DFT results

Q: What does DFT (r2SCAN) give for an H atom in an interstitial position near the boundary between orthorhombic Hf0.5Zr0.5O2(100) and amorphous SiO2 (6.2 Å from interface 2 on the orthorhombic Hf0.5Zr0.5O2 side, q = +1: bonded to 1 O, q = -1: bonded to 1 Hf and 1 Zr) (remark: one site in one model; shallow levels aren't counted; its depth differs with its charge)?
A: The most stable charge state for E_F at the valence band maximum of orthorhombic Hf0.5Zr0.5O2 is 1 e and the lowest-formation-energy charge state at the CBM of orthorhombic Hf0.5Zr0.5O2 is -1 e.